According to r²SCAN+rVV10, Pt1 S1 Si1 (Pbca, #61) has a phononic thermal conductivity κph parallel to the crystallographic a axis at 300 K from the BTE at the r2SCAN level of 33.64 W/(m·K), a b-axis lattice thermal conductivity at 300 K from the Boltzmann transport equation with r2SCAN of 31.63 W/(m·K), a lattice contribution to the c-axis thermal conductivity at 300 K from Boltzmann transport theory at the r2SCAN level of 22.28 W/(m·K), a thermal-conductivity-weighted median phonon mean free path at 300 K from r2SCAN BTE calculations of 204.9 nm, an isotropic average of the lattice thermal conductivity tensor at 300 K without isotopic disorder (phonon Boltzmann equation, r2SCAN meta-GGA) of 29.86 W/(m·K) and a Γ_4ph/Γ_total of heat-carrying phonons at 300 K (r2SCAN, BTE) of 3.0 %.

At the Boltzmann equation in r²SCAN+U level, K2Cu3(SeO3)4 (P-1) shows a relative contribution of phonon coherences to the lattice thermal conductivity at 300 K (BTE, r2SCAN+U) of 36.00 % and a r2SCAN+U BTE mode-averaged phonon linewidth normalized by frequency at 300 K of 4.10 %.